[r²SCAN] copper zirconate (CuZrO3) [P-1]: maximum atomic magnetic moment μ_max = 0.60 Bohr magnetons, saturation magnetisation μ_0M_s = 0.00 T
[r²SCAN] RbNaN2O6 [Pc]: V/N = 15.0 Å3/atom
[r²SCAN] CrHfCa2C2N2 [P63/mmc]: magnetic moment = 0.00 μB per atom
[r²SCAN] Ti4O3N2 [C2/m]: density = 4.91 g/cc, energy relative to competing phases = 55 meV per atom, cohesive energy per atom = 6.66 eV per atom, N(E_F) = 0.32 per eV per atom
[r2SCAN+rVV10] Cr2InBS6 [P-1]: heat of formation = -0.78 eV per atom
[r2SCAN+U+rVV10] CuZn3O4 [Pc]: heat of formation = -1.38 eV per atom
[r²SCAN] AlGaO3 [Pna21]: shear modulus = 91 GPa, Young's modulus = 240 GPa
[r2SCAN+rVV10] Sb2F5 [P2]: density = 4.78 g/cc, energy relative to competing phases = 40 meV per atom, cohesive energy per atom = 3.78 eV per atom
[r²SCAN] Al2RhMn [P4/mmm]: heat of formation = -0.71 eV per atom
[r²SCAN] Mn3Ni2N [P4132]: energy lowering from the most stable collinear to a spiral spin structure = 0.0 meV per magnetic atom, magnitude of the spin-spiral wave vector q = 0 ° per nm, spin-spiral turn angle between the closest neighbors that turn, measured from collinear alignment = 0.00 degrees
[HSE] FeCuY2O5 [Pmn21]: V/N = 13.7 Å3/atom
[r2SCAN+U] SrCa3Cr4O8 [P4/mmm]: shear modulus = 82 GPa, Young's modulus = 203 GPa
[GGA-PBEsol] Ga3MoZr [C2]: calculated E_gap = 0.00 eV
[r²SCAN] AgNaF2 [P63/mmc]: density = 5.31 g/cc, energy relative to competing phases = -5 meV per atom, cohesive energy per atom = 3.48 eV per atom
[r²SCAN] Ga4Ru3Co [P4/mmm]: V/N = 13.1 Å3/atom
[r²SCAN] YCe2H6 [I4/mmm]: density = 5.19 g/cc, energy relative to competing phases = 5 meV per atom, cohesive energy per atom = 3.61 eV per atom, N(E_F) = 0.35 per eV per atom